DFT results

HSE06 hybrid DFT gives the Hf–Ca complex (Hf_Al–Ca_Al) in sapphire (alumina) (charge -1, spin 1/2, about C3 symmetry) a N↑ − N↓ summed over all Al atoms of 0.03 electrons, a N↑ − N↓ summed over all Ca atoms of 0.06 electrons, a N↑ − N↓ summed over all Hf atoms of 0.61 electrons and a N↑ − N↓ summed over all O atoms of 0.30 electrons.
PBEsol on HSE06 geometries gives the Zr–Ti complex (Zr_Al–Ti_Al) in wurtzite aluminum nitride [P63mc] (charge -1, spin 1/2, about Cs symmetry) (remark: the ground state is unsure) a N↑ − N↓ summed over all Al atoms of 0.19 electrons, a N↑ − N↓ summed over all N atoms of 0.25 electrons, a N↑ − N↓ summed over all Ti atoms of 0.28 electrons and a N↑ − N↓ summed over all Zr atoms of 0.28 electrons.